First-principles data

Crystal & Symmetry & System & Theory & Remark & γ_surf [J m⁻²] \\
\hline
(100)-oriented tetragonal Cl4 Cs2 F2 Ge1 surface & I4/mmm, #139 & 7.0 Å film & SevenNet-l3i5 (machine-learned potential) & - & 0.1 \\
(110)-oriented L10 CoNi surface & - & 5.1 Å film & WC & doubtful: it includes the strain energy of another functional's geometry & 3.1 \\
MgY4Te5 & I4/m & (100) surface, 9.6 Å film & mBEEF & doubtful: it includes the strain energy of another functional's geometry & 0.4 \\
(100)-oriented tetragonal Al1 Au1 Ca1 surface & P4/nmm, #129 & 10.7 Å film & PET-OMAD-S (machine-learned potential) & - & 0.9 \\
(010)-oriented orthorhombic Al6 Co5 Ir1 surface & Cmmm, #65 & 18.2 Å film & DFT (PBEsol) & - & 2.4 \\
(100)-oriented orthorhombic Al1 Ir1 Ni1 Y2 surface & Imm2, #44 & 8.3 Å film & DFT (PBEsol) & - & 1.6 \\
(10-10)-oriented hexagonal Ir1 Sb2 Sc6 surface & P-62m, #189 & 19.8 Å film & r2SCAN meta-GGA & - & 1.0 \\
(001)-oriented alpha-magnesium sesquicarbide surface & - & 9.3 Å film & HISS & doubtful: it includes the strain energy of another functional's geometry & 1.1 \\
(10-10)-oriented rhombohedral Au1 Ba1 Pd2 surface & R-3m, #166 & 5.3 Å film & MS-B86bl & doubtful: it includes the strain energy of another functional's geometry & 0.9 \\
(100)-oriented tetragonal Ba1 Ge3 Rh1 surface & I4mm, #107 & 4.5 Å film & DFT (PBEsol) & - & 0.9 \\
(11-20)-oriented rhombohedral Al2 Ir1 La1 surface & R3m, #160 & 8.7 Å film & DFT-LDA & doubtful: it includes the strain energy of another functional's geometry & 1.4 \\
(10-10)-oriented hexagonal Ga1 Sn2 Y6 surface & P-62m, #189 & 21.3 Å film & HSE06 hybrid DFT & doubtful: it includes the strain energy of another functional's geometry & 1.0 \\
(10-10)-oriented trigonal Mg1 Pb2 Se3 surface & P-3m1, #164 & 3.6 Å film & DFT (PBEsol) & - & 0.5 \\
(11-20)-oriented rhombohedral C1 S1 V2 surface & R-3m, #166 & 4.6 Å film & r2SCAN meta-GGA & - & 2.0 \\
tetragonal GaO (gallium monoxide) & P41212, #92 & (001) slab, 9.0 Å film & r2SCAN+SOC & - & 1.8 \\
(10-10)-oriented hexagonal Ag1 In3 La3 Rh2 surface & P-62m, #189 & 6.5 Å film & HSE06 hybrid DFT & doubtful: it includes the strain energy of another functional's geometry & 1.0 \\